Simulation summary

* AlCu (Pm-3m), in the unit cell of NiAl: PBEsol mean distance to the closest neighbouring atom 2.479 Å, mean bond length between the Cu site and its 8 nearest neighbours 2.479 Å
* BiRbS₂ (R-3m), in the unit cell of RbYS₂: PBEsol mean distance to the closest neighbouring atom 2.903 Å, mean bond length between the Bi site and its 6 nearest neighbours 2.805 Å
* orthorhombic silicon disulfide (Ibam), uniaxial strain ∥ [100]: +3.6%, transverse dimensions constant: PBE+D3(BJ) mean distance to the closest neighbouring atom 2.142 Å, shortest center-to-vertex distance in the S coordination polyhedron 2.142 Å, maximum first-shell bond length around sulfur 2.142 Å
* NiSiTa (F-43m), in the unit cell of HfNiSi: PBEsol mean distance to the closest neighbouring atom 2.477 Å, mean bond length between the Ta site and its 4 nearest neighbours 2.477 Å